Simulation summary

Crystal  Space group  Theory  Stiffness matrix element C46 [GPa]
Mg18Al11  Cm  r2SCAN  -0.8